Simulation summary

Q: What does ωB97M-V//ωB97X-D3(BJ) give for the gas-phase dissociation Ru(C6H6)(C4H6)⁺ → Ru(C6H6)⁺ + 1,3-C4H6 (ligand: butadiene) (remark: not checked against measurements)?
A: The dissociation energy at 0 K is 3.24 eV.

Q: What does ωB97M-V//ωB97X-D3(BJ) give for removal of one neutral NH2 fragment from the free TiF2(NH2)⁻ ion to leave TiF2⁻ (remark: not checked against measurements; a ground state's spin is unsure; spin-contaminated)?
A: The dissociation energy at 0 K is 3.53 eV.

Task: estimate the ωB97M-V//ωB97X-D3(BJ) result for gas-phase elimination of atomic fluorine from NbF3⁺ yielding NbF2⁺ (remark: not checked against measurements).
Answer: dissociation energy at 0 K 5.32 eV

Task: estimate the ωB97M-V//ωB97X-D3(BJ) result for the gas-phase dissociation n-C3F7OCH3⁺ (in loosely held pieces) → C2F5 + CH3OCF2⁺ (parent molecule: heptafluoropropyl methyl ether) (remark: not checked against measurements).
Answer: dissociation energy at 0 K 0.12 eV

Q: What does ωB97M-V//ωB97X-D3(BJ) give for the AlI⁻ + Br dissociation channel of isolated AlBrI⁻ (remark: not checked against measurements)?
A: The dissociation energy at 0 K is 4.54 eV.

Q: What does ωB97M-V//ωB97X-D3(BJ) give for the gas-phase dissociation CH2F2⁺ → CHF2 + H⁺ (remark: not checked against measurements)?
A: The dissociation energy at 0 K is 5.35 eV.

Q: What does ωB97M-V//ωB97X-D3(BJ) give for the gas-phase dissociation BH3(PMe3)⁺ → BH3 + PMe3⁺ (remark: not checked against measurements)?
A: The dissociation energy at 0 K is 0.70 eV.

Task: estimate the ωB97M-V//ωB97X-D3(BJ) result for the gas-phase dissociation SnH2Ph⁻ → SnHPh⁻ + H (remark: not checked against measurements).
Answer: dissociation energy at 0 K 2.72 eV

Task: estimate the ωB97M-V//ωB97X-D3(BJ) result for the dissociation of LaBr2(NH2)⁺ into LaBr2 and NH2⁺ in the gas phase (remark: not checked against measurements).
Answer: dissociation energy at 0 K 6.76 eV

Q: What does ωB97M-V//ωB97X-D3(BJ) give for the dissociation of W(CO)5⁺ into W(CO)4 and CO⁺ in the gas phase (remark: not checked against measurements; far from the other functionals)?
A: The dissociation energy at 0 K is 8.14 eV.

Q: What does ωB97M-V//ωB97X-D3(BJ) give for gas-phase elimination of atomic bromine from IrO2Br2⁺ yielding IrO2Br⁺ (remark: not checked against measurements; unsure, as CCSD(T) disagrees)?
A: The dissociation energy at 0 K is 1.41 eV.

Task: estimate the ωB97M-V//ωB97X-D3(BJ) result for the unimolecular decomposition RuO4⁻ → O⁻ + RuO3 in vacuum (remark: not checked against measurements; unsure, as CCSD(T) disagrees).
Answer: dissociation energy at 0 K 5.13 eV

Q: What does ωB97M-V//ωB97X-D3(BJ) give for the gas-phase dissociation MoO2(OMe)⁺ → MoO2 + OCH3⁺ (rearranged) (remark: not checked against measurements)?
A: The dissociation energy at 0 K is 2.85 eV.

Task: estimate the ωB97M-V//ωB97X-D3(BJ) result for formation of the SiH3⁻ fragment ion from gas-phase ZnH(SiH3)⁻ by neutral loss of ZnH (remark: not checked against measurements).
Answer: dissociation energy at 0 K 1.57 eV

Task: estimate the ωB97M-V//ωB97X-D3(BJ) result for gas-phase elimination of atomic fluorine from SiF2ClBr⁺ yielding SiFClBr⁺ (remark: not checked against measurements).
Answer: dissociation energy at 0 K 3.38 eV

Q: What does ωB97M-V//ωB97X-D3(BJ) give for the gas-phase dissociation PMe2(NEt2)⁺ → PMe(NEt2)⁺ + CH3 (remark: not checked against measurements)?
A: The dissociation energy at 0 K is 1.91 eV.